DFT results

With r²SCAN, we obtain for the V$_{N}$–Si$_{N}$ center in β-Si$_3$N$_4$ (charge-state-specific ground-state geometry) (remark: not checked against measurements) a relaxation volume (charge 0) of 12.0 Å³, a slope of the formation energy with tensile biaxial strain in the (001) plane (charge 0) of -262 meV/%, a slope of the formation energy with tensile strain under uniaxial stress along [100] (charge 0, minimum over orientations) of -359 meV/% and a slope of the formation energy with tensile strain under uniaxial stress along [100] (charge 0, maximum over orientations) of 91 meV/%.